- monoclinic Ge3Si8C (space group No. 8): r²SCAN ΔH_f 0.27 eV/atom
- Ge3SeTe2 (space group C2/m): r²SCAN ΔH_f -0.03 eV/atom
- WPtTe4 (space group Cm): r²SCAN (remark: doubtful: it includes the strain energy of another functional's geometry) ΔH_f -0.11 eV/atom
- trigonal Pt2Co3AgAl6 (space group No. 164): PET-OMat-S (machine-learned potential) ΔH_f -0.57 eV/atom
- hexagonal Sc4AgPb (space group No. 187): GGA-PBEsol ΔH_f -0.27 eV/atom
- orthorhombic ordered Sc0.5In0.5N (space group No. 59): GGA-PBE ΔH_f -0.77 eV/atom
- tetragonal CdSnSSe (space group No. 123): MS2 (remark: doubtful: it includes the strain energy of another functional's geometry) ΔH_f -0.41 eV/atom
- monoclinic In2Ag3Sn2 (space group No. 12): r²SCAN (remark: doubtful: it includes the strain energy of another functional's geometry) ΔH_f 0.07 eV/atom
- TiTaNb2Rh4 (space group Amm2): GGA-PBEsol ΔH_f -0.55 eV/atom
- hexagonal Na8InAg3Pb4 (space group No. 187): PET-MAD-S 1.6 (machine-learned potential) ΔH_f -0.16 eV/atom
- orthorhombic Ag3Cl2Br (space group No. 71): revPBE ΔH_f -0.44 eV/atom
- trigonal PbSiAs2 (space group No. 156): GGA-PBE (remark: doubtful: it includes the strain energy of another functional's geometry) ΔH_f 0.26 eV/atom
- rhombohedral LiAgF3 (space group No. 161): PET-MAD-S 1.6 (machine-learned potential) ΔH_f -2.01 eV/atom
- SbPF10 (space group P-1): r²SCAN+D3(BJ) (remark: doubtful: it includes the strain energy of another functional's geometry) ΔH_f -2.52 eV/atom
- cubic Na3SbS4: rSCAN ΔH_f -0.95 eV/atom
- tetragonal Ba2TiMoO6 (space group No. 123): GGA-PBEsol ΔH_f -2.87 eV/atom